Simulation summary

In on Ga's site next to Mn on Ga's site in wurtzite GaN (P63mc) (charge +2, spin 1, about C1 symmetry) was studied in r2SCAN on HSE06 geometries, where its net spin on all the Ga atoms equals 0.11 electrons, its net spin on all the In atoms equals 0.01 electrons, its net spin on all the Mn atoms equals 1.97 electrons and its net spin on all the N atoms equals -0.09 electrons.